Simulation summary

a single Ni adatom on the Mg(0001) surface was studied in r2SCAN+rVV10 (remark: this method missed its lab check on metal adatoms; one such structure, met by chance), where its E_ads (free-atom reference) after it has entered or rearranged the surface equals -4.267 eV.

Within r2SCAN on HSE06 geometries, the Sc(Al)–V(Al) center in aluminum nitride (charge -2, spin 1/2, about C1 symmetry, nucleus: Sc with 5 N at 1.93 to 2.72 Å, part of the defect, 4.36 Å from the atom with the most spin) is found to have a site spin magnetisation (Voronoi-cell integration) of 0.001 electrons.

Within rev-vdW-DF2, solid Pb(C4H10NS)2 (SMILES of C4H10NS: CN(C)CC[S-]) (molecular crystal, space group P212121, 4 formula units per primitive cell, an ordered model of a disordered crystal) (remark: this method missed its lab check on differences between like compounds; melting and decomposition are ignored; this method overstates metal-organics' vapor pressures, on average over tenfold; this functional's sublimation energies depend on the pseudopotentials) is found to have a base-10 logarithm of the vapor pressure in Pa at 25 °C of -5.4, a base-10 logarithm of the vapor pressure in Pa at 125 °C of 0.0, a base-10 logarithm of the vapor pressure in Pa at 175 °C of 1.8, a base-10 logarithm of the vapor pressure in Pa at 225 °C of 3.3 and a sublimation temperature at 1 Torr vapor pressure of 457 K.

Within r2SCAN, a Ga atom (bonded to 3 O and 1 H; to 4 O without the defect; 1.68 Å from the defect) at an O vacancy holding two H (charge 0; as two H on metals; the missing O was bonded to 2 Ga and 1 Zn; nearest metals Ga at 1.8 Å, Ga at 1.9 Å, Zn at 2.5 Å, Ga at 2.6 Å and Zn at 3.2 Å) in amorphous In-Ga-Zn oxide (In:Ga:Zn = 1:3:6) (remark: not checked against measurements; a learned potential made the glass; with the core hole its sign may differ) is found to have a ΔEB(Ga 1s, initial state) with respect to the pristine-film Ga average of 0.75 eV and a Ga 1s binding energy shift without final-state effects, relative to the same atom in the absence of the defect of 0.68 eV.

The C(Si)–V(O) center in low quartz (silicon dioxide) (net magnetization 1 μB (q = -1), 0 μB (q = -2)) was studied in DD-r2SCAN (remark: it has rearranged away from the named sites; such values missed their lab check), where its E_abs for electron photoemission to the conduction band from q = -2 (vertical) equals 2.52 eV and its vertical luminescence energy for valence-band hole capture, initial defect charge -2 equals 8.06 eV.

A suspended (110)-oriented film, 1.83 nm in thickness, of titanium aluminide [P4/mmm] (Miller indices of the four-atom cell, 13-layer slab, Al-terminated on both sides, 300 K, transport along [1-10]) was studied in PBEsol on rescaled r2SCAN geometries (remark: not checked against measurements; functionals differ widely on its moments), where its G_ball/W equals 16.8 G₀/nm, its ballistic conductance per unit cross-sectional area equals 0.718 ×10¹⁵ S/m², its ballistic G/A as a fraction of the bulk value equals 0.809 and its CRTA conductivity divided by the bulk value at identical τ equals 0.720.

A Zn atom (bonded to 6 O; 3.56 Å from the defect) at an O vacancy (charge +2; the missing O was bonded to 2 In and 2 Zn; nearest metals Zn at 2.2 Å, In at 2.5 Å, Zn at 2.6 Å, In at 2.7 Å and Zn at 3.6 Å) in a-InGaZnO (In:Ga:Zn = 3:1:1) was studied in r2SCAN (remark: such values missed their lab check; a learned potential made the glass), where its zinc-67 quadrupolar coupling C_Q equals 14.9 MHz and its EFG asymmetry parameter η equals 0.80.

Within ωB97M-V/SMD//B3LYP-D4, the aqueous cleavage of the Si-O bond of Si(OH)3-OH by water (helped by ethylenediamine) (extra explicit waters: 3, etchant: 1 M, mechanism: associative) (remark: this method missed its lab check; the change with temperature is unreliable) is found to have an effective activation Gibbs energy at 80 °C (maximum rise above the lowest preceding minimum, reactants included) of 62.3 kJ/mol and a log10 of the per-bond transition state theory rate in s⁻¹ at 80 °C in 1 M etchant of 3.7.

The Ca(Hf)–V(O) center in baddeleyite-type hafnia (O site, CN = 3 (Hf), d_avg = 2.08 Å, M = 1 μB (q = -1), 0 μB (q = -2), metastable at q = -2) was studied in HSE06 + one-dimensional multiphonon theory (remark: such values missed their lab check badly, and real capture can be far faster), where its direct multiphonon electron capture cross-section at 300 K, charge state -1 equals 7.5e-18 cm², its direct multiphonon electron capture cross-section at 150 K, charge state -1 equals 2.2e-18 cm², its direct multiphonon electron capture cross-section at 450 K, charge state -1 equals 1.2e-17 cm², its electron trapping coefficient at 300 K via direct multiphonon emission, trap charge state -1 prior to capture equals 7.1e-11 cm³/s and its activation energy of the electron capture cross-section near 300 K, charge state -1 equals 0.04 eV.

Within RPBE ΔSCF on r2SCAN+rVV10 geometries, a C atom (bonded to H and 2 C, and to Mo of the surface; C-C 1.46 to 1.47 Å, C-surface Mo 2.45 Å) of intact adsorbed (benzene)(1,3-cyclohexadiene)ruthenium on bare Mo(110) (coverage 0.89 per nm²) (remark: not checked against measurements; partly dissociated, with a bond stretched by over 18%) is found to have a core-level C 1s binding-energy shift (relative to C bonded to H, 2 C and Ru in gaseous Ru(C6H6)(chd), a mean over 6 such atoms, after adding the adsorbate-free surface's work function) of -1.35 eV.

Within PBEsol on r2SCAN geometries, a recoil event initiated on the silicon sublattice of disilicon dinitride oxide (sinoite-type, a > b > c, 3 N + 1 O coordinated site, 200 atoms, T = 0 K, PKA direction [-1 -0.34 0.94], 36° off the closest bond, passing 0.9 Å from the N atom 3.8 Å ahead, one run with a 32.6 eV recoil) (remark: not checked against measurements) is found to have a maximum potential energy along the trajectory relative to the perfect crystal of 23.45 eV.

Within r2SCAN, a Zn atom (bonded to 4 O; 2.38 Å from the defect) at interstitial H (charge +1; as a hydroxyl; nearest metals Zn at 2.4 Å, Zn at 2.4 Å, Zn at 2.7 Å, In at 2.8 Å and Ga at 2.9 Å) in underdense amorphous InGaZnO4 of density 5.24 g/cm³ (remark: such values missed their lab check; a learned potential made the glass; includes a lasting rearrangement of the glass) is found to have a zinc-67 quadrupolar coupling C_Q of 19.3 MHz and an EFG asymmetry parameter η of 0.45.

Within HISS, H_i defect in amorphous In-Si oxide, cation ratio In:Si = 5:1 (model 2 (155 atoms/cell), Fermi level at EC, reservoir ½H2) (remark: a learned potential made the glass; the activation energy is too high, to judge by measurements on In-Ga-Zn oxides) is found to have a combined formation (lowest) and long-range migration energy, E_f + Eb, in the +1 charge state of 0.19 eV.

Within r2SCAN on r2SCAN+rVV10 geometries, one triplet O2 molecule in Ta3N5 with an amorphous structure (most stable site in a single supercell, center 2.54 Å from the nearest unperturbed host atom, shortest guest–host distance d(O–Ta) = 2.36 Å) (remark: not checked against measurements; a learned potential made the glass; bonds of the glass change; the search can miss sites where the gas takes an electron or reacts; for the intact gas, which may also react with the glass; the gas is partly an ion, which semilocal DFT favours; some of the gas's spin passes to the glass) is found to have an E_sol (vs. free gas, < 0 if bound) of 0.97 eV.

A Ga atom (with a share of the trapped electrons; neighbours O at 1.86, 1.87 and 1.89 Å; H at 1.53 Å; nearest metal Zn at 2.90 Å; 1.53 Å from the defect) at an O vacancy with one H 3.9 Å away (charge -1; as H on metal; the missing O was bonded to 3 Ga; the metals nearest to the vacant site are Ga at 1.3 Å, Ga at 1.5 Å, Zn at 1.8 Å, Zn at 3.2 Å and Zn at 3.3 Å) in amorphous Ga-Zn-O with Ga:Zn = 1:1 was studied in r2SCAN (remark: not checked against measurements; a learned potential made the glass; metals trap two of the electrons; without the cell's charged background, about 0.2 eV higher per unit of positive charge; with the core hole its sign may differ), where its ΔEB(Ga 1s, initial state) with respect to the pristine-film Ga average equals -0.16 eV and its Ga 1s binding energy shift without final-state effects, relative to the same atom in the absence of the defect equals -0.34 eV.

Within transition-state theory with Eckart tunneling on PBE0-D3(BJ)//ωB97X-D3(BJ), the homogeneous gas-phase protolytic reaction between WH2Br3 and H2 producing WH3Br2 and HBr (remark: the same calculation in ωB97M-V missed its lab check on rates; strong spin-orbit coupling is left out) is found to have a base-10 logarithm of the limiting high-pressure rate constant k∞ in cm³ molecule⁻¹ s⁻¹ at 100 °C of -26.2, a base-10 logarithm of the limiting high-pressure rate constant k∞ in cm³ molecule⁻¹ s⁻¹ at 200 °C of -23.2, a base-10 logarithm of the limiting high-pressure rate constant k∞ in cm³ molecule⁻¹ s⁻¹ at 300 °C of -21.2 and a base-10 logarithm of the limiting high-pressure rate constant k∞ in cm³ molecule⁻¹ s⁻¹ at 400 °C of -19.8.